Simulation summary

Formula  System  Method  Remark  Forward intrinsic coercive field (maximum-slope estimate from the switching path) [MV/cm]  Backward-switching intrinsic E_c, from the steepest gradient of the energy–polarization path [MV/cm]
polar orthorhombic (Pca21) Hf0.5Zr0.5O2 with Ce on 6.25% of the cation sites  (001) film at -1% biaxial strain, one quasi-random Hf15Zr15Ce2O64 cell, uniform polarization reversal with the polar and spacer layers swapping roles  DFT-PBEsol  the same calculation in r2SCAN+rVV10 missed its lab check; real films switch at far lower fields  12.2  12.1
wurtzite GaN doped with 33.3% Lu on the cation sites  0 GPa, one Ga32Lu16N48 quasirandom supercell, spatially uniform +P to −P switching through P6_3/mmc  DFT-r2SCAN  the same calculation in r2SCAN+rVV10 missed its lab check; real films switch at far lower fields  22.5  22.5
polar orthorhombic (Pca21) ZrO2 with La on 6.25% of the cation sites, Ti on 3.12% of the cation sites and compensating vacancies on 1.56% of the O sites  stress-free, one quasi-random Zr29La2TiO63 cell, uniform polarization reversal with oxygen crossing the cation planes, through Pbcm  DFT-PBEsol  the same calculation in r2SCAN+rVV10 missed its lab check; real films switch at far lower fields  13.7  13.5
wurtzite AlN doped with 16.7% Lu on the cation sites  uniform switching path through layered-hexagonal, (0001) film, ε_biax = -1%, one quasirandom Al40Lu8N48 cell  DFT-PBEsol  the same calculation in r2SCAN+rVV10 missed its lab check; real films switch at far lower fields  33.7  33.7
polar orthorhombic (Pca21) HfO2 with Ce on 6.25% of the cation sites  (001) film at +2% biaxial strain, one quasi-random Hf30Ce2O64 cell, uniform polarization reversal with oxygen crossing the cation planes, through Pbcm  DFT-PBEsol  the same calculation in r2SCAN+rVV10 missed its lab check; real films switch at far lower fields  16.5  16.5
polar orthorhombic (Pca21) HfO2 with Sr on 6.25% of the cation sites and compensating vacancies on 3.12% of the O sites, with the dopants filling adjacent cation planes in turn, normal to the polar phase's b axis  Hf30Sr2O62 cell at zero stress, coherent polarization reversal along the Pbcm pathway, O ions moving across the cation planes  r2SCAN+rVV10  this method missed its lab check; real films switch at far lower fields  21.3  21.3
polar orthorhombic (Pca21) HfO2 with Ta on 12.5% of the cation sites and N on 6.25% of the anion sites  stress-free, one quasi-random Hf28Ta4O60N4 cell, uniform polarization reversal with the polar and spacer layers swapping roles  DFT-r2SCAN  the same calculation in r2SCAN+rVV10 missed its lab check; real films switch at far lower fields  19.3  17.6
Y,Ta-codoped polar orthorhombic ZrO2 (Pca2₁) with 6.25% Y and 6.25% Ta on the cation sites  no applied stress, Zr28Y2Ta2O64 quasirandom supercell (one configuration), homogeneous reversal via polar-spacer layer interchange  DFT-PBEsol  the same calculation in r2SCAN+rVV10 missed its lab check; another path to the same state is lower; real films switch at far lower fields  13.0  14.6
wurtzite AlN with B on 16.7% of the cation sites  (0001) film at 0% biaxial strain, one quasi-random Al40B8N48 cell, uniform polarization reversal through the layered hexagonal structure  DFT (LDA)  the same calculation in r2SCAN+rVV10 missed its lab check; real films switch at far lower fields  38.0  38.0
Gd,Ta-codoped polar orthorhombic HfO2 (Pca2₁) with 6.25% Gd and 6.25% Ta on the cation sites  unstressed, one Hf28Gd2Ta2O64 SQS, uniform polarization inversion, SA-type oxygen displacement across the cation planes, Pbcm structure on the path  r2SCAN+rVV10  this method missed its lab check; real films switch at far lower fields  17.4  17.3
polar Pca2₁ Hf0.5Zr0.5O2 containing Mg on 3.12% of cation sites together with compensating O-site vacancies on 1.56% of O sites  0 GPa, one Zr16Hf15MgO63 quasirandom supercell, spatially uniform +P to −P switching, tetragonal pathway  DFT (LDA)  the same calculation in r2SCAN+rVV10 missed its lab check; real films switch at far lower fields  10.7  9.8
polar Pca2₁ HfO2 containing Ca on 3.12% of cation sites together with compensating O-site vacancies on 1.56% of O sites  film orientation (001), biaxial strain -3%, one Hf31CaO63 SQS, switching path: uniform, polar ↔ spacer layer swap  DFT-r2SCAN  the same calculation in r2SCAN+rVV10 missed its lab check; real films switch at far lower fields  16.0  15.4
polar Pca2₁ Hf0.5Zr0.5O2 containing Zn on 3.12% of cation sites together with compensating O-site vacancies on 1.56% of O sites  unstressed, one Zr16Hf15ZnO63 SQS, uniform polarization inversion, SA-type oxygen displacement across the cation planes, Pbcm structure on the path  DFT (LDA)  the same calculation in r2SCAN+rVV10 missed its lab check; real films switch at far lower fields  15.9  16.0
polar orthorhombic (Pca21) ZrO2  (001) film at 0% biaxial strain, uniform polarization reversal through the tetragonal structure  DFT (LDA)  the same calculation in r2SCAN+rVV10 missed its lab check; real films switch at far lower fields  11.1  11.7
wurtzite-type Al0.67Sc0.33N doped with beryllium on 2.08% of the cation sites and oxygen on 2.08% of the anion sites  0 GPa, one Al31Sc16BeN47O quasirandom supercell, spatially uniform +P to −P switching through P6_3/mmc  DFT-r2SCAN  the same calculation in r2SCAN+rVV10 missed its lab check; real films switch at far lower fields  13.4  14.2
polar Pca2₁ ZrO2 containing La on 6.25% of cation sites together with compensating O-site vacancies on 1.56% of O sites  unstressed, one Zr30La2O63 SQS, uniform polarization inversion, SA-type oxygen displacement across the cation planes, Pbcm structure on the path  DFT-PBEsol  the same calculation in r2SCAN+rVV10 missed its lab check; real films switch at far lower fields  14.9  14.4
Pca2₁ HfO2  -2% biaxially strained (101) film, homogeneous polarization reversal by polar/spacer layer interchange  DFT-r2SCAN  the same calculation in r2SCAN+rVV10 missed its lab check; real films switch at far lower fields  9.7  9.7
wurtzite Al0.67Sc0.33N doped with 8.33% La on the cation sites  uniform switching path through layered-hexagonal, (0001) film, ε_biax = +2%, one quasirandom Al28Sc16La4N48 cell  DFT-PBEsol  the same calculation in r2SCAN+rVV10 missed its lab check; real films switch at far lower fields  16.2  16.7
polar Pca2₁ ZrO2 containing Ga on 12.5% of cation sites together with compensating O-site vacancies on 3.12% of O sites  unstressed, one Zr28Ga4O62 SQS, uniform polarization inversion, SA-type oxygen displacement across the cation planes, Pbcm structure on the path  DFT-PBEsol  the same calculation in r2SCAN+rVV10 missed its lab check; the polar phase is strongly distorted; includes an atom's hop to another site; real films switch at far lower fields  15.6  12.9
Lu,Ta-codoped polar orthorhombic HfO2 (Pca2₁) with 12.5% Lu and 12.5% Ta on the cation sites  no applied stress, Hf24Lu4Ta4O64 quasirandom supercell (one configuration), homogeneous reversal via polar-spacer layer interchange  DFT-PBEsol  the same calculation in r2SCAN+rVV10 missed its lab check; another path to the same state is lower; real films switch at far lower fields  13.6  15.3
HfO2 in the polar orthorhombic Pca2_1 structure with Al replacing 6.25% and Ti replacing 3.12% of the cations, charge-balanced by vacancies on 1.56% of the O sites  unstressed, one Hf29Al2TiO63 SQS, uniform polarization inversion, SA-type oxygen displacement across the cation planes, Pbcm structure on the path  DFT-r2SCAN  the same calculation in r2SCAN+rVV10 missed its lab check; real films switch at far lower fields  18.1  15.9
wurtzite Zn0.67Mg0.33O doped with 8.33% Sr on the cation sites  0 GPa, one Zn28Mg16Sr4O48 quasirandom supercell, spatially uniform +P to −P switching through P6_3/mmc  r2SCAN+rVV10  this method missed its lab check; real films switch at far lower fields  11.8  13.0
polar orthorhombic (Pca21) ZrO2 with Nb on 3.12% of the cation sites and N on 1.56% of the anion sites  stress-free, one quasi-random Zr31NbO63N cell, uniform polarization reversal with oxygen crossing the cation planes, through Pbcm  DFT-PBEsol  the same calculation in r2SCAN+rVV10 missed its lab check; real films switch at far lower fields  14.5  14.1
Ta/N co-substituted polar orthorhombic HfO2, Ta at 3.12% of the cation sublattice and N at 1.56% of the anion sublattice  0 GPa, one Hf31TaO63N quasirandom supercell, spatially uniform +P to −P switching, tetragonal pathway  DFT-PBEsol  the same calculation in r2SCAN+rVV10 missed its lab check; real films switch at far lower fields  18.7  19.2
wurtzite Al0.67Sc0.33N doped with 16.7% Ga on the cation sites  uniform switching path through layered-hexagonal, (0001) film, ε_biax = -1%, one quasirandom Al24Sc16Ga8N48 cell  DFT-PBEsol  the same calculation in r2SCAN+rVV10 missed its lab check; real films switch at far lower fields  24.8  24.8
wurtzite AlN doped with 33.3% Lu on the cation sites  uniform switching path through layered-hexagonal, (0001) film, ε_biax = 0%, one quasirandom Al32Lu16N48 cell  DFT-PBEsol  the same calculation in r2SCAN+rVV10 missed its lab check; real films switch at far lower fields  24.7  24.8
HfO2 in the polar orthorhombic Pca2_1 structure with Al replacing 6.25% and Ce replacing 3.12% of the cations, charge-balanced by vacancies on 1.56% of the O sites  unstressed, one Hf29Al2CeO63 SQS, uniform polarization inversion, SA-type oxygen displacement across the cation planes, Pbcm structure on the path  DFT-PBEsol  the same calculation in r2SCAN+rVV10 missed its lab check; includes an atom's hop to another site; real films switch at far lower fields  16.4  16.3
Pca2₁ Hf0.5Zr0.5O2  no applied stress, Hf16Zr16O64 quasirandom supercell (one configuration), homogeneous reversal via polar-spacer layer interchange  DFT-PBEsol  the same calculation in r2SCAN+rVV10 missed its lab check; another path to the same state is lower; real films switch at far lower fields  16.8  16.9
wurtzite AlN doped with 37.5% Sc on the cation sites  0 GPa, one Al30Sc18N48 quasirandom supercell, spatially uniform +P to −P switching through P6_3/mmc  DFT (LDA)  the same calculation in r2SCAN+rVV10 missed its lab check; probably an upper bound; real films switch at far lower fields  5.7  5.8
wurtzite AlN doped with 41.7% Sc on the cation sites  uniform switching path through layered-hexagonal, (0001) film, ε_biax = +2%, one quasirandom Al28Sc20N48 cell  DFT-PBEsol  the same calculation in r2SCAN+rVV10 missed its lab check; real films switch at far lower fields  5.0  5.3
wurtzite Al0.67Sc0.33N doped with 8.33% Ga on the cation sites  uniform switching path through layered-hexagonal, (0001) film, ε_biax = -2%, one quasirandom Al28Sc16Ga4N48 cell  r2SCAN+rVV10  this method missed its lab check; real films switch at far lower fields  31.4  31.5
In,Ta-codoped polar orthorhombic ZrO2 (Pca2₁) with 6.25% In and 6.25% Ta on the cation sites  no applied stress, Zr28In2Ta2O64 quasirandom supercell (one configuration), homogeneous reversal via polar-spacer layer interchange  DFT-r2SCAN  the same calculation in r2SCAN+rVV10 missed its lab check; another path to the same state is lower; real films switch at far lower fields  10.6  10.5